{"formula": "formation of CH3O* and H* from CH3OH* on the Rh(211) slab with Cp preadsorbed at a surface density of 1.7 nm⁻²", "case": "1.78 nm² cell", "xc": "RPBE//rev-vdW-DF2", "remark": "the search may have missed a lower arrangement of the layer; any barrier to entering the layer is left out", "E_a,app (from the gas-phase reactant) [eV]": 0.71}
{"formula": "the reaction MoH2Cp2* → MoHCp2* + H* on Mo(110) precovered with 11.4 H per nm²", "case": "1.75 nm² cell", "xc": "r²SCAN+rVV10//rev-vdW-DF2", "remark": "the same calculation in rev-vdW-DF2 missed its lab check on clean surfaces' barriers", "E_a,app (from the gas-phase reactant) [eV]": -3.79, "difference in gas-referenced transition-state energy between the covered and clean surfaces (covered − clean) [eV]": 1.09}
{"formula": "CH3OH* → CH3O* + H* on Ru(0001) precovered with 5.9 CO/nm²", "case": "1.02 nm² cell", "xc": "RPBE//rev-vdW-DF2", "remark": "any barrier to entering the layer is left out", "E_a,app (from the gas-phase reactant) [eV]": 1.03}
{"formula": "reaction Ir(MeCp)(cod)* → Ir(cyclo[CCH2CH2CHCHCH2CH2CH])(MeCp)* + H* on Ir(211) precovered with 5.5 H per nm²", "case": "1.82 nm² cell, cod: 1,5-cyclooctadiene", "xc": "r²SCAN+rVV10//rev-vdW-DF2", "remark": "the same calculation in rev-vdW-DF2 missed its lab check on clean surfaces' barriers; the barrier may be far too high, as the path may not begin at the reactant's lowest pose; any barrier to entering the layer is left out", "E_a,app (from the gas-phase reactant) [eV]": -3.20}